Calculations on a thin (110)-oriented layer of MnTa (thickness ≈ 13 Å) with PBEsol yield an a-axis lattice constant of 3.026 angstrom, a length of lattice vector b of 4.279 angstrom, a mean nearest-neighbor separation of 2.571 angstrom and a geometric thickness (center to center of the outermost atoms) of 10.70 angstrom.
Calculations on PbRhZrLi in #216 with PBEsol yield a Poisson's ratio νH in the Hill approximation of 0.299, a longitudinal wave velocity of the polycrystalline aggregate of 4.540 km s⁻¹, a polycrystalline transverse sound velocity of 2.430 km s⁻¹ and a ΘD (elastic) of 314.2 K.
Calculations on Bi2MnMgS4Br2 (0 1 0) in #12 (thickness t = 7.8 Å) with HISS (remark: not the ground state) yield an ionization potential (IP) of 6.71 eV.
Calculations on CdCs2GeTe4 (1 0 0) in #121 (thickness t = 18.0 Å) with LDA yield a calculated Eg (direct) of 0.975 eV.
With r²SCAN+D3(BJ), we obtain for a neutral Ca interstitial in Ca2CdI6 in P-31m (27-atom cell) (remark: doubtful: the moment doesn't fit the electron count, so bands are partly filled on this k-mesh) a total spin moment per cell of 1.25 μ_B and a largest local magnetic moment (spin contribution) of 0.186 μ_B.
With LDA, we obtain for the neutral Zn vacancy (VZn) (site 3 of 3) in Zn3Cd2Mg3O8 in #8 (32-atom simulation cell) a total spin moment per cell of 0.000 μ_B and a largest local magnetic moment (spin contribution) of 0.000 μ_B.
With PBEsol, we obtain for Pt6MoCr in #187 a polycrystalline transverse sound velocity of 2.235 km s⁻¹ and a ΘD (elastic) of 305.0 K.
Calculations on a thin (100)-oriented layer of MnNaRb2F6 (thickness ≈ 12 Å, H substituted for the outermost F) with HSE12 yield a magnetization M of 0.40 Bohr magnetons per atom.
Calculations on O-site N (NO) (site 4 of 4) in TiLaP2O8 in #5 (sublattice concentration 1/32) with HSE06 (remark: doubtful) yield a calculated maximum gap around the Fermi energy of 2.537 eV.
With PBEsol, we obtain for a neutral Co-on-Rh antisite defect (CoRh) in Co3Rh3MoTa in #187 (24-atom simulation cell) a density of states within about 0.4 eV of the Fermi energy of 0.888 states/eV per atom, a spin polarisation near the Fermi level of -2.03 % and a largest local magnetic moment (spin contribution) of 0.349 μ_B.
Calculations on neutral O at an interstitial site (O_i) in Pt2YLa2 in #127 (30-atom simulation cell) with HSE06 yield a density of states within about 0.4 eV of the Fermi energy of 0.719 states/eV per atom.
With r²SCAN, we obtain for O-site N (NO) (site 2 of 3) in Ti2LaKO6 in #123 (dopant: N, 16.7%) an a-axis lattice constant of 3.924 angstrom, a cell parameter along the c axis of 7.917 angstrom, an average of the 2 shortest interatomic distances from the doping site of 2.037 angstrom and a relative change in mean atomic volume of 1.887 %.
With PBEsol, we obtain for S-site O (OS) (next to 1 Nb and 2 Ta) in WNb2TaS8 in #25 (sublattice concentration 1/16) a density of states within about 0.4 eV of the Fermi energy of 0.508 states/eV per atom.
With MS0, we obtain for Co4Fe in #164 a density of states within about 0.4 eV of the Fermi energy of 0.681 states/eV per atom, a spin polarisation near the Fermi level of -53.92 % and a largest local magnetic moment (spin contribution) of 2.681 μ_B.
With WC, we obtain for Zn2MgSrSi2 (11-20) in #164 (thickness t = 6.3 Å) (remark: doubtful: it includes the strain energy of another functional's geometry) a surface energy γ of 1.05 J/m².
With HISS, we obtain for a thin (001)-oriented layer of CdNaRbO2 (about 7 Å thick, orientation given in the ordered crystal's axes, with potassium in place of the outermost rubidium) a calculated bandgap energy of 3.28 eV.